Computed values

Within r²SCAN+rVV10, the reaction [C4H11N]* + MoO2Cl2 → [C4H11N]·MoO2Cl2 at a full inhibitor layer of butylamine (bound by BuNH2 → C4H11N*; 1.7 per nm²) on NH$_2$/NH-terminated amorphous Si$_3$N$_4$ (4.3 NH$_2$/nm², 4.3 NH/nm²) (1.16 nm² periodic slab model) (remark: an unconfirmed saddle; one patch of a glass that a learned potential made; the slab has a lower form) is found to have a reacting Mo–N bond distance at the saddle point of 4.79 Å and a reacting N–Si bond distance at the saddle point of 3.05 Å.

N$_2$H$_4$* → 2 NH$_2$* on acac-precovered Rh(111) (1.9 acac/nm²) (1.57 nm² cell, acac: acetylacetonate) was studied in rev-vdW-DF2 (remark: this method missed its lab check on clean surfaces' barriers), where its forward activation barrier from the adsorbed reactant equals 0.75 eV and its reverse barrier height, E$_b$,rev, from products at infinite separation on the surface equals 1.62 eV.

An inhibitor layer of ethanethiol (bound by EtSH → C2H5S* + ½ H2) on clean Cu(111) surface (1.48 nm² periodic slab model) was studied in RPBE//r²SCAN+rVV10 (remark: r2SCAN+rVV10 missed its lab check on layers' densities and losses), where its maximum coverage before sites run out or added molecules gain over 1.0 eV less than the first equals 6.1 molecules per nm².

Within scalar-relativistic LDA, the isolated neutral V–As diatomic system (lowest state found, referenced to the free atoms) (remark: not checked against measurements) is found to have an interaction energy at a separation of 0.6 Å of 690.9 eV, an interaction energy at a separation of 0.7 Å of 414.4 eV, an interaction energy at a separation of 0.8 Å of 259.4 eV, an interaction energy at a separation of 0.9 Å of 163.1 eV, an interaction energy at a separation of 1 Å of 102.4 eV and an interaction energy at a separation of 1.1 Å of 63.88 eV.

Within DFT-r2SCAN, InGaZnO$_4$:Ca (R3m, 11.1% substitution on the Zn site, [Ca] = 1.4×10²¹ cm⁻³) (Ga and Zn ordered into separate layers, periodic impurities in the neutral charge state, lattice vectors from r2SCAN before doping, SOC off) (remark: not checked against measurements) is found to have a number of free carriers per dopant atom in the host bands of 0.00.

Within HSE06 on r²SCAN+rVV10 geometries, antipolar orthorhombic Pbca Hf$_{0.75}$Zr$_{0.25}$O$_2$ with 3.12% uncompensated O vacancies on the O sites (fully relaxed Hf$_{24}$Zr$_8$O$_{62}$ supercell, one special quasi-random structure) (remark: not checked against measurements) is found to have a HOMO energy relative to the polar Pca2_1 phase, anion-aligned of -0.12 eV and a conduction band minimum relative to that of the polar Pca21 phase (aligned at the anions) of 0.14 eV.

the reaction MoO2I2(g) + 2/9 (CH3)3CNH2(g) → Mo(s) + 8/9 CO2(g) + 1/9 N2(g) + 2/9 H2O(g) + 2 HI(g) was studied in ωB97M(2) with measured sublimation enthalpies (remark: the same calculation in ωB97M-V missed its lab check), where its ΔH$_r$ at 298 K equals 1.12 eV.

Within r²SCAN+rVV10, the reaction BCl3 → BCl2* + Cl* on clean Si$_{0.5}$Ge$_{0.5}$(100)-p(2×2) with buckled dimers (1.22 nm² periodic slab model) (remark: not checked against measurements; one random arrangement of the alloy) is found to have a ΔE$_r$ for forming the adsorbed products from the non-interacting reactants of -1.95 eV.

Within DFT-r2SCAN, an O atom (neighbours Ga at 1.87 Å (which has 4 O), Ga at 1.91 Å (4 O), In at 2.22 Å (6 O), In at 2.46 Å (6 O); 2.22 Å from the defect) at an O vacancy (charge +2; the missing O was bonded to 1 In and 2 Ga; nearest metals Ga at 2.0 Å, In at 2.1 Å, Ga at 2.3 Å, Zn at 2.7 Å and In at 3.4 Å) in amorphous multicomponent oxide with In, Ga and Zn cations in a mole ratio of 3:1:1 (remark: such values missed their lab check; a learned potential made the glass) is found to have a ¹⁷O quadrupolar coupling constant C_Q of 2.59 MHz and an asymmetry parameter of the nuclear quadrupole interaction of 0.56.

Within DFT-HSE06, the Σ11 (332)[1-10] symmetric tilt grain boundary in diamond-cubic Si (remark: not checked against measurements; may depend on the cell's size) is found to have a grain boundary energy of 0.429 J/m2.

A C atom (bonded to H, 2 C and Ru; one of 4 alike) of intact adsorbed RuCp2 on bare (001) surface of C54-TiSi$_2$ (surface coverage 0.64 nm⁻²) was studied in r²SCAN ΔSCF on r²SCAN+rVV10 geometries (remark: its lab check passed, but had no case like this; the thin slab distorts; the surface is metastable, as it has a lower form; partly dissociated, with a bond stretched by over 18%), where its C 1s binding energy (referenced to the Fermi level, calibrated to one measured line) equals 284.87 eV.

Within DFT-r2SCAN, polar orthorhombic (Pca21) HfO$_2$ with La on 6.25% of the cation sites and Ta on 6.25% of the cation sites ((001) film, -2% epitaxial strain, one Hf$_{28}$La$_2$Ta$_2$O$_{64}$ SQS supercell) (remark: not checked against measurements) is found to have an a-axis lattice parameter of 5.168 Å, a cell parameter b of 4.968 Å and a c-axis lattice constant of 5.165 Å.

Within ωB97X-D3(BJ), gaseous GaMe2(NSi2H6)⁺ (doublet, cation of: (disilylamido)dimethylgallium) is found to have a Ga–C interatomic distance (central atom to ligand) of 1.935 Å, a gallium–nitrogen distance of 2.002 Å, a carbon–gallium–carbon angle of 146 degrees and an angle between the Ga–C and Ga–N bonds of 107 degrees.

Within r²SCAN-D4//ωB97X-D3(BJ), the gas-phase dissociation BiF4 → BiF3 + F (remark: not checked against measurements) is found to have a bond cleavage energy at 0 K of 1.27 eV.

An H atom (neighbours In at 1.80 Å (which has 4 O); nearest O at 2.53 and 2.65 Å) at interstitial H (charge -1; as H on metal; nearest metals In at 1.8 Å, In at 2.7 Å, In at 2.7 Å, In at 3.1 Å and In at 3.1 Å) in amorphous multicomponent oxide with In, Ga and Zn cations in a mole ratio of 10:1:1 was studied in LAK on r²SCAN geometries (remark: such values missed their lab check, which had only other elements; a learned potential made the glass; usually not the lowest form at this charge), where its ²H quadrupole coupling constant C_Q equals 0.051 MHz and its asymmetry parameter of the nuclear quadrupole interaction equals 0.05.

Within DFT-HSE06, a Si dangling bond (backed by three O) with added NH2 near the interface of SiO2 on Si(001) (3.1 Å into the amorphous SiO2 from interface 1) (remark: one site in one model; the site was built around H, so may be tight; a lower structure may be missing; not checked against measurements) is found to have a BE relative to a free NH$_2$ radical (positive = bound), charge state 0 initial and final of 5.27 eV, a binding energy (positive if bound) relative to a free NH2 radical (Fermi level at the VBM of Si) of 5.01 eV, a binding energy (positive if bound) relative to a free NH2 radical (Fermi level at mid-gap of Si) of 5.27 eV and a binding energy (positive if bound) relative to a free NH2 radical (Fermi level at the CBM of Si) of 5.27 eV.

the RhF$_2$⁺ + H + 2e⁻ channel in electron ionization of gaseous RhHF$_2$ was studied in PBE0-D3(BJ)//ωB97X-D3(BJ) (remark: not checked against measurements), where its thermodynamic threshold energy at 0 K equals 12.71 eV.

Si–Ge hydrolysis (cluster: SiHF$_2$-GeH$_3$, model for: SiGe, reagent and solvent: water) (+3 explicit H2O, pure H2O, associative) was studied in r²SCAN-D4/SMD//B3LYP-D4 (remark: this method missed its lab check), where its Gibbs free energy of association of the separated reactants into the reactant complex at 25 °C equals 20.0 kJ/mol, its ΔG$_{TS1}$ vs. isolated reactants (Si–O bond making plus 2 H transfers, T = 25 °C) equals 35.2 kJ/mol, its ΔG$_{IM}$ relative to the sum of the isolated reactants (adduct intermediate, T = 25 °C) equals 19.0 kJ/mol, its free energy of the second transition state (Si–Ge bond breaking and 2 hydrogen transfers) with respect to the isolated reactants at 25 °C equals 57.1 kJ/mol and its Gibbs free energy of the product complex relative to the separated reactants at 25 °C equals -91.1 kJ/mol.

A Zr-on-Al substitution ($\mathrm{Zr_{Al}}$) in wurtzite AlN [P6$_3$mc] (ground-state structure at each charge state q) was studied in DFT-r2SCAN (remark: not checked against measurements), where its trace of the relaxation volume tensor for q = +1, E$_F$ at the VBM equals 8.7 Å3, its relaxation volume ΔV$_{rel}$ of the +1 charge state, Fermi energy at the conduction band edge equals 15.5 Å3, its ∂E^f/∂ε$_{biax}$, (001) plane, tensile ε > 0, q = +1, E$_F$ = VBM equals -123 meV/% and its first derivative of the defect formation energy with respect to tensile strain, [100] uniaxial stress, q = +1, Fermi level pinned at the top of the valence band equals -44 meV/%.

YNi2B2C [I4/mmm] (r2SCAN structure) was studied in PBEsol + Boltzmann transport with a constant mean free path (remark: not checked against measurements), where its orbital magnetoresistance with the field perpendicular to the current (three-axis average, field × mean free path = 100 T nm) equals 1.4 %, its orbital magnetoresistance with the field perpendicular to the current (three-axis average, field × mean free path = 1000 T nm) equals 31 %, its longitudinal orbital magnetoresistance Δρ/ρ at Bℓ = 100 T nm, averaged over three axes equals 0.56 % and its longitudinal orbital magnetoresistance Δρ/ρ at Bℓ = 1000 T nm, averaged over three axes equals 14 %.

Within PBEsol + Boltzmann transport, NiAl(110) (CsCl prototype) with randomly placed, subsequently annealed F atoms at an areal density of 7.5 per nm² (configurational average (2 samples), supercell area A = 93 Å²) (remark: the same calculation in r2SCAN missed its lab check on pure metals) is found to have a surface diffuseness 1 − p (0 = fully specular) of 0.728, a direction-averaged (ρ − ρ$_{bulk}$)·d per surface of a thick film of 10.03 μΩ cm nm, a resistivity size-effect coefficient per surface, Δρ × t, thick-film limit, transport along [001] of 7.26 μΩ cm nm and a resistivity size-effect coefficient per surface, Δρ × t, thick-film limit, transport along [1$\bar{1}$0] of 12.81 μΩ cm nm.

Within DFT-HSE06, the Mg-vacancy pair ($\mathrm{Mg_{Ga}}$–$\mathrm{V_{N}}$) in wurtzite GaN (charge +1, spin 1/2, about Cs symmetry, nucleus: Ga with 4 N at 1.93 to 2.00 Å, 5.29 Å from the atom with the most spin, mean of 2 alike) (remark: this charge is never the stable one) is found to have a ⁶⁹Ga nuclear quadrupole coupling eQV_zz/h of 16.7 MHz, a nuclear quadrupole coupling asymmetry η of 0.39, a local spin population from Voronoi analysis of 0.003 electrons, an atomic s spin population ρ$_s$ (PAW sphere) of 0.001 electrons, a p-projected spin magnetization within the atom's PAW sphere of 0.002 electrons and a d-orbital spin population in the atom's PAW sphere of 0.001 electrons.

Within RPBE-D3//r²SCAN+rVV10, AlCl₃ adsorbed on fluorinated bixbyite Y₂O₃(111) with 9.3 F per nm² (adsorbed as the whole molecule, 0.52 per square nanometre) (remark: not checked against measurements; one of several forms of this termination) is found to have an adsorption energy relative to ½ Al$_2$Cl$_6$ of -1.98 eV.

The ligand transfer O* + SOCl2 → O-SOCl* + Cl*, which hands Cl to a top Zn atom (originally bonded to 3 O) on bare wurtzite ZnO(10-10) (1.34 nm² cell) was studied in r²SCAN+rVV10, where its ZPE correction to the adsorption energy before reaction equals 0.01 eV and its zero-point contribution to the reaction energy, referenced to the separated reactants and taken to the product equals 0.03 eV.